Calculated properties

DFT (PBEsol) run on ordered HgS0.75Se0.25 (P3m1, no. 156) finished: lowest optical phonon at the zone centre (negative if imaginary) = 19.16 cm⁻¹
DFT (PBE) run on ordered SnS0.5Se0.5 (R-3m, no. 166) finished: lowest optical phonon at the zone centre (negative if imaginary) = 19.97 cm⁻¹
DFT (PBE) run on ordered Sn0.5Ge0.5Se2, two-dimensional (2D) nanosheet, -2.4% biaxial strain in its plane finished: lowest optical phonon at the zone centre (negative if imaginary) = 67.72 cm⁻¹
SevenNet-l3i5 (machine-learned potential) run on Ba2O6RuZr (Fm-3m, no. 225) finished: lowest optical phonon at the zone centre (negative if imaginary) = 103.2 cm⁻¹